DFT-LDA run on IrPS [P213] finished: formation energy = -0.91 eV atom⁻¹
DFT (PBEsol) run on AuInSb [R-3m] finished: formation energy = -0.11 eV atom⁻¹
r²SCAN+rVV10 run on CsRbWF6 [P3m1] (remark: doubtful: it includes the strain energy of another functional's geometry) finished: formation energy = -2.81 eV atom⁻¹
DFT (r2SCAN) run on Si3Se4 [Pbam] (remark: doubtful: it relaxed to a cell whose proportions differ from the given one's by over 8%) finished: formation energy = -0.07 eV atom⁻¹
PET-OMat-S (machine-learned potential) run on NdOs2Al2B [P4/mmm] finished: formation energy = -0.53 eV atom⁻¹
r²SCAN+rVV10 run on Fe2Co2PtNi [P4/mmm] (remark: doubtful: it includes the strain energy of another functional's geometry) finished: formation energy = -0.12 eV atom⁻¹
DFT (PBEsol) run on Li3RhO4 [Cmmm] (remark: not the ground state) finished: formation energy = -1.50 eV atom⁻¹
DFT (PBEsol) run on Na2TlTaSe4 [I-42m] finished: formation energy = -0.80 eV atom⁻¹